Simulation summary

compound, symmetry, theory, volume [Å³/atom]
Ni10Pd4CoFe, C2/m, DFT (r2SCAN), 12.0
Al2TeSeS3, Cm, r2SCAN+D3(BJ), 24.1
CuGeAsSe, R3m, DFT (r2SCAN), 21.7
AlPdY, Pnma, r2SCAN+D3(BJ)-ATM, 19.6